Simulation summary

We ran SevenNet-l3i5 (machine-learned potential) on Na3ZnF6 (R3, #146) and found that its C44 is 17.09 GPa, its polycrystalline Poisson's ratio ν (Hill average) is 0.341, its polycrystalline longitudinal elastic wave velocity vl is 4.554 km s⁻¹, its polycrystalline transverse sound velocity is 2.236 km s⁻¹ and its Debye temperature from elastic constants is 312.8 K.

We ran MACE-MPA-0 (machine-learned potential) on CrNi3 (Pm-3m) (on the lattice of CrIr3) (remark: without LO-TO splitting) and found that its maximum zone-center phonon frequency (no LO-TO splitting) is 161 cm⁻¹.

We ran r²SCAN on tetragonal BaMoO4 and found that its computed band gap Eg is 4.46 eV. In experiments on BaMoO4 (I41/a), the optical gap is 4.3 eV (scheelite, powder, solid-state synthesis at 900 C, crystallite size 154 nm, UV-Vis absorption).

We ran r²SCAN on Mo2RhNi (Pmmm, #47) and found that its DOS near EF (about ±0.2 eV) is 0.731 states/eV per atom, its average Fermi velocity is 3.650 10⁵ m/s, its shear modulus (VRH average) is 123.7 GPa, its modulus of elasticity (Hill average) is 322.2 GPa, its polycrystalline Poisson's ratio ν (Hill average) is 0.302 and its polycrystalline longitudinal elastic wave velocity vl is 6.404 km s⁻¹.